First-principles data

ZnGeN$_{2}$ (zinc germanium dinitride) in No. 160 by PET-OMat-S+D3(BJ) (machine-learned potential) -> formation enthalpy -0.16 eV per atom
Ti$_{2}$Si$_{3}$C$_{5}$ in No. 156, -1% strain applied along the [0001] axis by DFT-LDA -> elastic strain energy 1.103 meV per atom, σ (uniaxial, tension positive) -3.178 GPa
Mg$_{2}$HfZrO$_{6}$ in No. 225 by r2SCAN meta-GGA (remark: doubtful) -> reciprocal of the direction-averaged inverse hole effective mass 1.589 m_e
Hf$_{2}$Ti$_{3}$N$_{5}$ in No. 71 by DFT (PBEsol) -> formation enthalpy -1.94 eV per atom
CSi$_{7}$ in No. 146, -1.5% uniaxial deformation along [11$\bar{2}$0], cell otherwise fixed by DFT (PBEsol) -> nearest-neighbor distance averaged over all atoms 2.069 Å, shortest bond length from Si to its first coordination sphere 1.901 Å, distance from silicon to the furthest atom in its first coordination sphere 2.361 Å
Mg$_{2}$GeSiO$_{6}$ in No. 9 by SevenNet-l3i5 (machine-learned potential) -> bulk modulus B$_{0}$ 96 GPa
InAlAsBi in No. 25, -3% (100) biaxial strain by WC -> computed bandgap energy 0.00 eV
WTeO6 in P4mm by DFT (PBEsol) -> G$_{H}$ 121.0 GPa, Hill Young's modulus E$_{H}$ 302.7 GPa, second-order elastic constant C$_{11}$ 375.7 GPa, second-order elastic constant C$_{12}$ 221.3 GPa, second-order elastic constant C$_{13}$ 55.79 GPa, second-order elastic constant C$_{33}$ 419.4 GPa
alpha-Si3N4 in P31c, +0.5% biaxial strain in the (0001) plane by DFT (PBE) -> relative change in the (0001) interplanar spacing -0.271 %
GdPtSn$_{2}$ in No. 123 by DFT (PBEsol) -> magnetic moment 1.75 μB/atom
Ti$_{2}$NbCo$_{4}$Al$_{5}$ in No. 6, -0.75% (100) biaxial strain by MACE-MPA-0 (machine-learned potential) -> elastic strain energy 1.108 meV per atom, direction-averaged in-plane stress σ$_{ip}$ (positive for tension) -1.733 GPa
BaCa$_{3}$O$_{4}$ in No. 12, -0.75% (010) biaxial strain by PET-OMat-S (machine-learned potential) -> elastic strain energy 0.949 meV per atom, direction-averaged in-plane stress σ$_{ip}$ (positive for tension) -1.267 GPa
H2CdO2 in P-3m1, -0.5% biaxial strain in the (0001) plane by r2SCAN+D3(BJ) -> lattice parameter a 3.494 Å, cell length c 4.586 Å, volumetric mass density 5.014 g/cm^3, nearest-neighbor distance averaged over all atoms 1.236 Å, shortest bond length from H to its first coordination sphere 0.968 Å, distance from hydrogen to the furthest atom in its first coordination sphere 0.968 Å; vs experiment: unstrained H2CdO2 (brucite type, P-3m1): a = 3.499 Å; unstrained H2CdO2 (hexagonal, P-3m1): density 4.79 g/cm³
TiNi$_{3}$GeSi$_{3}$ in No. 6, +3% (001) biaxial strain by DFT (PBE) -> cell volume per atom 13.8 A^3/atom
bcc molybdenum, +2.4% strain applied along the [111] axis by PW91 -> density of states within about 0.2 eV of the Fermi energy 0.625 states/eV per atom, avg. Fermi velocity v$_{F}$ 8.088 10⁵ m/s
In$_{7}$GaTeSe$_{7}$ in No. 156, +3% [11$\bar{2}$0]/[1$\bar{1}$00] shear strain by rev-vdW-DF2 -> nearest-neighbor distance averaged over all atoms 2.661 Å, shortest bond length from In to its first coordination sphere 2.633 Å, distance from indium to the furthest atom in its first coordination sphere 2.816 Å
TiAsCl in No. 156 by GW (G0W0@PBE) -> computed minimum direct band gap 1.291 eV
Sr$_{2}$TiSnO$_{6}$ in No. 83 by RPBE -> average electron effective mass 0.45 m_e
NbTa$_{2}$C$_{3}$ in No. 189, under 10 GPa pressure by r2SCAN+rVV10 -> density of states within about 0.2 eV of the Fermi energy 0.761 states/eV per atom
PbSnTe2 in Pmma, +1% biaxial strain in the (001) plane, other dimensions held by DFT (PBE) (remark: doubtful) -> density of states within about 0.2 eV of the Fermi energy 0.081 states/eV per atom
InGaSe$_{2}$ in No. 186 by PET-OMat-S+D3(BJ) (machine-learned potential) -> second-order elastic constant C$_{44}$ 8.81 GPa, Poisson's ratio from the Hill-averaged bulk and shear moduli 0.276
BaZrPI in R3m, -2.4% biaxial strain in the (10-10) plane, other dimensions held by DFT (PBEsol) -> computed bandgap energy 0.00 eV
Ba$_{2}$FeTaO$_{6}$ (barium iron tantalate) in No. 123, cell parameters taken from Ba$_{2}$ScTaO$_{6}$ by DFT (PBEsol) -> computed bandgap energy 0.00 eV
Pd5Ni2Cu3B2 in F-43m by DFT (PBE) -> formation enthalpy -0.12 eV per atom